the aqueous cleavage of the Ge-O bond of GeCl(OH)2-OGeH3 (a cluster model of GeO2) by OH⁻, 3 further explicit waters, etchant at 1 mol/L, associative path by ωB97M-V/SMD//B3LYP-D4 (remark: this method missed its lab check) -> overall free-energy barrier ΔG‡ (25 °C, largest climb from the reactants or any earlier minimum) 60.6 kJ mol⁻¹, common logarithm of the transition-state theory (TST) rate per bond per second in 1 molar etchant at 25 °C 2.2
aqueous oxidation of the Si-Si bond of SiH2(OH)-Si(SiH3)2GeH3 (a cluster model of SiGe) by peracetic acid, 3 further explicit waters, etchant at 1 mol/L, multistep oxidation by ωB97M-V/C-PCM//B3LYP-D4 (remark: this method missed its lab check) -> overall free-energy barrier ΔG‡ (25 °C, largest climb from the reactants or any earlier minimum) 100.5 kJ mol⁻¹, common logarithm of the transition-state theory (TST) rate per bond per second in 1 molar etchant at 25 °C -4.8
wet-etch step in which aqueous HF2⁻ breaks the Hf-O bond of the HfO2 cluster model Hf(OH)3-OHf(OH)3, 1 further explicit water, etchant at 1 mol/L, a path on which the metal first binds the new group by ωB97M-V/SMD//B3LYP-D4 (remark: this method missed its lab check; the metal has fewer neighbors than in many solids, so may react far more easily than its film; the metal may hold too few waters; with so few waters the separated reactants lie too high, so the etchant seems too reactive; ωB97M-V's barriers on metals are below measured ones; forms with a further bridge, which can be much lower, were left out) -> overall free-energy barrier ΔG‡ (25 °C, largest climb from the reactants or any earlier minimum) 63.0 kJ mol⁻¹, common logarithm of the transition-state theory (TST) rate per bond per second in 1 molar etchant at 25 °C 1.8
the aqueous cleavage of the Si-O bond of Si(OCH3)2(CH=CH2)-OCH3 by acid hydrolysis with H3O⁺, 3 further explicit waters, etchant at 1 mol/L, associative path by r²SCAN-D4/SMD//B3LYP-D4 (remark: this method missed its lab check; probably too high, as the hydronium must stay beside the bond) -> overall free-energy barrier ΔG‡ (25 °C, largest climb from the reactants or any earlier minimum) 77.9 kJ mol⁻¹, common logarithm of the transition-state theory (TST) rate per bond per second in 1 molar etchant at 25 °C -0.9
Ge(GeH3)(OH)2-GeH3 + CH3COOOH reaction (aqueous Ge-Ge oxidation, cluster model of Ge), 3 further explicit waters, etchant at 1 mol/L, multistep oxidation by PBE0-D3(BJ)/SMD//B3LYP-D4 (remark: this method missed its lab check; ωB97M-V's barriers for Ge and SiGe are far above those from measured etch rates) -> overall free-energy barrier ΔG‡ (25 °C, largest climb from the reactants or any earlier minimum) 96.0 kJ mol⁻¹, common logarithm of the transition-state theory (TST) rate per bond per second in 1 molar etchant at 25 °C -4.0
Si–H oxidation in Si(GeH3)(SiH3)2–H (SiGe model cluster) by HO2⁻(aq), 3 further explicit waters, etchant at 1 mol/L, multistep oxidation by ωB97M-V/C-PCM//B3LYP-D4 (remark: this method missed its lab check; probably too high, as this functional overestimates saddles with a long O-O bond) -> overall free-energy barrier ΔG‡ (25 °C, largest climb from the reactants or any earlier minimum) 87.0 kJ mol⁻¹, common logarithm of the transition-state theory (TST) rate per bond per second in 1 molar etchant at 25 °C -2.5
wet-etch step in which HF(aq) with HCl(aq) cleaves the Si-Si bond of Si(SiH3)F2-SiH3 (cluster model of Si), 3 further explicit waters, etchant at 1 mol/L, its parts already together, an alternative to the lowest path found, direct path with no adduct by ωB97M-V/SMD//B3LYP-D4 (remark: this method missed its lab check) -> overall free-energy barrier ΔG‡ (25 °C, largest climb from the reactants or any earlier minimum) 105.1 kJ mol⁻¹
aqueous cleavage of the In-O bond of [In(OH)3-OSi(OH)3]⁻ (a cluster model of a silicate of In) by acid hydrolysis with H3O⁺, 3 further explicit waters, etchant at 1 mol/L, hydrolysis by PBE0-D3(BJ)/SMD//B3LYP-D4 (remark: this method missed its lab check; the metal has fewer neighbors than in many solids, so may react far more easily than its film; the metal may hold too few waters; ωB97M-V's barriers on metals are below measured ones; forms with a further bridge, which can be much lower, were left out) -> overall free-energy barrier ΔG‡ (25 °C, largest climb from the reactants or any earlier minimum) 33.4 kJ mol⁻¹, common logarithm of the transition-state theory (TST) rate per bond per second in 1 molar etchant at 25 °C 6.9
aqueous cleavage of the Si-O bond of Si(OH)2-O in the ring Si(OH)2O(Si(OH)2O)3 (a cluster model of SiO2) by OH⁻, 3 further explicit waters, etchant at 1 mol/L, associative path by ωB97M-V/SMD//B3LYP-D4 (remark: this method missed its lab check) -> overall free-energy barrier ΔG‡ (25 °C, largest climb from the reactants or any earlier minimum) 51.1 kJ mol⁻¹, common logarithm of the transition-state theory (TST) rate per bond per second in 1 molar etchant at 25 °C 3.8
wet chemical oxidation of the Si-Si bond in silicon (cluster model SiH(SiH3)F-SiH3) by aqueous HO2⁻, 3 further explicit waters, etchant at 1 mol/L, an alternative to the lowest path found, multistep oxidation by r²SCAN-D4/SMD//B3LYP-D4 (remark: this method missed its lab check; rough, as a constrained structure stands in for a saddle) -> overall free-energy barrier ΔG‡ (25 °C, largest climb from the reactants or any earlier minimum) 42.8 kJ mol⁻¹
breaking of the Si-N bond in a cluster model of SiCN, Si(NH2)3-N(CH3)2, on reaction with H3PO4 in the aqueous phase, 3 further explicit waters, etchant at 1 mol/L, associative path by ωB97M-V/SMD//B3LYP-D4 (remark: this method missed its lab check; probably overstates the barrier, as another protonated group would leave first; ωB97M-V's Si-N barriers are far below those from measured etch rates) -> overall free-energy barrier ΔG‡ (25 °C, largest climb from the reactants or any earlier minimum) 48.4 kJ mol⁻¹, common logarithm of the transition-state theory (TST) rate per bond per second in 1 molar etchant at 25 °C 4.3
aqueous cleavage of the Si-O bond of Si(CH=CH2)(OH)2-OSiH3 (a cluster model of a low-k film or a silane's monolayer) by acid hydrolysis with H3O⁺, 3 further explicit waters, etchant at 1 mol/L, an alternative to the lowest path found, direct path with no adduct by ωB97M-V/C-PCM//B3LYP-D4 (remark: this method missed its lab check; probably too high, as the hydronium must stay beside the bond) -> overall free-energy barrier ΔG‡ (25 °C, largest climb from the reactants or any earlier minimum) 102.9 kJ mol⁻¹
the aqueous cleavage of the Ge-H bond of Ge(SiH3)(OH)2-H (a cluster model of SiGe) by F⁻, 3 further explicit waters, etchant at 1 mol/L, an alternative to the lowest path found, associative path by ωB97M-V/SMD//B3LYP-D4 (remark: this method missed its lab check; ωB97M-V's barriers for Ge and SiGe are far above those from measured etch rates) -> overall free-energy barrier ΔG‡ (25 °C, largest climb from the reactants or any earlier minimum) 144.0 kJ mol⁻¹
the aqueous cleavage of the Al-O bond of AlF2(H2O)-OAl(OH)2(H2O) (a cluster model of Al2O3) by F⁻, 3 further explicit waters, etchant at 1 mol/L, a path on which the metal first binds the new group by LC-ωPBE-D3(BJ)/SMD//B3LYP-D4 (remark: this method missed its lab check; the metal has fewer neighbors than in many solids, so may react far more easily than its film; the metal may hold too few waters; ωB97M-V's barriers on metals are below measured ones; forms with a further bridge, which can be much lower, were left out) -> overall free-energy barrier ΔG‡ (25 °C, largest climb from the reactants or any earlier minimum) 38.8 kJ mol⁻¹, common logarithm of the transition-state theory (TST) rate per bond per second in 1 molar etchant at 25 °C 6.0
the aqueous cleavage of the Si-Si bond of SiH2F-SiH3 (a cluster model of silicon) by F⁻, 3 further explicit waters, etchant at 1 mol/L, an alternative to the lowest path found, associative path by r²SCAN-D4/SMD//B3LYP-D4 (remark: this method missed its lab check; rough, as a constrained structure stands in for a saddle) -> overall free-energy barrier ΔG‡ (25 °C, largest climb from the reactants or any earlier minimum) 66.5 kJ mol⁻¹
breaking of the Si–O bond in the SiO2 model compound Si(OSiH3)(OH)2-OSiH3 by ethanoic acid under aqueous conditions, 3 further explicit waters, etchant at 1 mol/L, associative path by PBE0-D3(BJ)/SMD//B3LYP-D4 (remark: this method missed its lab check) -> overall free-energy barrier ΔG‡ (25 °C, largest climb from the reactants or any earlier minimum) 81.5 kJ mol⁻¹, common logarithm of the transition-state theory (TST) rate per bond per second in 1 molar etchant at 25 °C -1.5